First-principles data

According to DFT (r2SCAN), a Sb_Te center (site 1 of 3) in orthorhombic ordered W0.5Mo0.5Se0.5Te1.5 (Pmm2, No. 25) (1 out of 12) (remark: doubtful: it includes the strain energy of another functional's geometry) has a substitutional energy of 1.3 eV.